Simulation summary

PdIrCo$_{6}$ [Pmm2, orthorhombic]
functional: r²SCAN
remark: doubtful: it includes the strain energy of another functional's geometry
formation energy referenced to the P-6m2 phases of IrCo$_{3}$ and PdCo$_{3}$: 24.11 meV/atom